a-HfO<sub>2</sub> (6.7 OH/nm²), tetrakis(dimethylamido)zirconium adsorbed, in-plane cell area 1.19 nm², pressure of the gas 10 Pa
functional: transition-state theory on optB88-vdW//r2SCAN+rVV10
remark: not checked against measurements; one patch of a glass that a learned potential made
log10 of the equilibrium fractional coverage by the intact molecule, ignoring reactions (250 °C): -5.5

a-SiO<sub>2</sub> (4.1 OH/nm²), HfCl4 adsorbed on a full inhibitor layer of 2,2,6,6-tetramethyl-3,5-heptanedione (enol) (bound by Hthd + OH* → C11H19O2* + H2O; 1.4 per nm²), in-plane cell area 1.45 nm², pressure of the gas 10 Pa
functional: transition-state theory on ωB97M-V//r2SCAN+rVV10
remark: not checked against measurements; one patch of a glass that a learned potential made; the reference layer relaxed to a lower form; the slab has a lower form; with estimated vibrations
log10 of the equilibrium fractional coverage by the intact molecule, ignoring reactions (250 °C): -3.3

bare W(110), H2O adsorbed on a full inhibitor layer of trimethoxy(propyl)silane (bound by Si(nPr)(OMe)3 → SiC5H13O2* + CH2O* + ½ H2; 2.0 per nm²), 1.48 nm² cell, gas at 10 Pa
functional: transition-state theory on rev-vdW-DF2//r2SCAN+rVV10
remark: r2SCAN+rVV10 missed its lab check on layers' densities and losses; the reference surface relaxed to a lower form
log10 of the equilibrium fractional coverage by the intact molecule, ignoring reactions (250 °C): -10.5

bare Cu(111), Hf(NO3)4 adsorbed on a full inhibitor layer of acetylacetone (enol) (bound by Hacac → C5H7O2* + ½ H2; 2.7 per nm²), 1.48 nm² cell, gas at 10 Pa
functional: transition-state theory on optB88-vdW//r2SCAN+rVV10
remark: not checked against measurements; the inhibitors move aside, over an unknown barrier; with estimated vibrations
log10 of the equilibrium fractional coverage by the intact molecule, ignoring reactions (250 °C): 0.0

bare Co(0001), MoCl5 adsorbed on a full inhibitor layer of aniline (bound by aniline → C6H6N* + ½ H2; 2.0 per nm²), less one molecule per cell,, 1.47 nm² cell, gas at 10 Pa
functional: transition-state theory on r2SCAN+rVV10
remark: not checked against measurements; with estimated vibrations
log10 of the equilibrium fractional coverage by the intact molecule, ignoring reactions (400 °C): 0.0

amorphous Al2O3 with 7.2 OH per nm², Mo(CO)6 adsorbed on a full inhibitor layer of aniline (bound by aniline + OH* → C6H6N* + H2O; 4.5 per nm²), less one molecule per cell,, 1.11 nm² cell, gas at 10 Pa
functional: transition-state theory on rev-vdW-DF2//r2SCAN+rVV10
remark: not checked against measurements; one patch of a glass that a learned potential made; the slab has a lower form; with estimated vibrations
log10 of the equilibrium fractional coverage by the intact molecule, ignoring reactions (250 °C): -9.4

amorphous Si3N4 with 4.3 NH2 and 4.3 NH per nm², HfCl4 adsorbed on a full inhibitor layer of benzenethiol (bound by PhSH + NH2* → C6H5S* + NH3; 3.4 per nm²), 1.16 nm² cell, gas at 10 Pa
functional: transition-state theory on HSE06-D3(BJ)//r2SCAN+rVV10
remark: not checked against measurements; one patch of a glass that a learned potential made; the slab has a lower form; with estimated vibrations
log10 of the equilibrium fractional coverage by the intact molecule, ignoring reactions (250 °C): -8.0

pristine Mo(110), MoCl5 adsorbed on a full inhibitor layer of methanethiol (bound by MeSH → CH3S* + ½ H2; 7.8 per nm²), in-plane cell area 1.54 nm², pressure of the gas 10 Pa
functional: transition-state theory on optB88-vdW//r2SCAN+rVV10
remark: not checked against measurements; each molecule is taken to wait as the bound ion; the adsorbed precursor is ionized, so this holds only at about one per cell; with estimated vibrations
log10 of the equilibrium fractional coverage by the intact molecule, ignoring reactions (400 °C): 0.0